Calculated properties

When RbNiC2N2Br (I4/mmm) is calculated with PBEsol+SOC, the calculated widest gap near the Fermi level is 0.500 eV and the calculated gap between filled and empty levels is 0.500 eV.
We ran PET-MAD-S 1.6 (machine-learned potential) on ordered Hf0.5Ti0.5Pd2Al (P-6m2) and found that its formation energy is -0.78 eV/atom.
When a neutral Sr vacancy (site 1 of 2) in Sr3HfNb2O9 (P4/mmm) (30-atom cell, from the pure elements) is calculated with r²SCAN, the formation energy is 2.51 eV.
When the (10-11) Nb3N2 surface (R-3c) (8.7 Å thick layer) is calculated with TM (remark: doubtful: it includes the strain energy of another functional's geometry), the surface energy is 2.79 J/m2.
We ran HSE06 on cobalt replacing tin in 2H-SnS2 (P-3m1) (sublattice concentration 1/9) (remark: doubtful: it includes the strain energy of another functional's geometry) and found that its substitution energy is 1.51 eV.
When a neutral iron-on-antimony antisite defect in Ti2FeCoSb2 (P-4m2) (calculated in a cell of 24 atoms) is calculated with PBEsol+DMFT, the largest lasting moment of a d shell in the paramagnet is 1.742 μB and the largest instantaneous moment of a d shell is 2.402 μB.
We ran optPBE-vdW on the neutral hafnium vacancy in Hf2TiPt9 (P4/mmm) (48-atom host supercell, chemical potentials taken from the elemental phases) (remark: doubtful: it includes the strain energy of another functional's geometry) and found that its formation energy is 3.28 eV.
We ran GGA-PBEsol on the (110) CsFe2Se3 surface (Cmcm) (7.4 Å thick layer) and found that its work function is 3.25 eV.